First-principles data

Within DFT-r2SCAN, perovskite LaTaON2 (#74) is found to have an average volume per atom of 13 Å^3/atom.